With r²SCAN+rVV10 with HSE06 band edges, we obtain for Zn vacancy in Mg4ZnSe5 (space group R3m) (remark: further charges may be stable) a ZPL of the conduction-band-to-defect transition (initial charge state -1) of 1.21 eV, a relaxation energy E_rel (electron capture, initial charge -1) of 0.51 eV, an avg. phonon energy (e⁻ capture at q = -1) of 25 meV, a lower limit on the Huang–Rhys factor for electron capture by a center of charge -1 of 20.4, a classical electron capture barrier ΔE_b (initial charge -1) of 0.23 eV and a free-to-bound emission peak (radiative electron capture, initial q = -1) of 0.69 eV.
With r²SCAN with HSE06 band edges, we obtain for gallium-site magnesium in triclinic ordered Ga1.5Al0.5O3 (space group P-1) (2i site at (0.08, 0.32, 0.19)) (remark: further charges may be stable) a ZPL of the conduction-band-to-defect transition (initial charge state 0) of 3.30 eV, a relaxation energy E_rel (electron capture, initial charge 0) of 1.17 eV, an avg. phonon energy (e⁻ capture at q = 0) of 62 meV, a lower limit on the Huang–Rhys factor for electron capture by a center of charge 0 of 18.8, a classical electron capture barrier ΔE_b (initial charge 0) of 0.97 eV and a free-to-bound emission peak (radiative electron capture, initial q = 0) of 2.13 eV.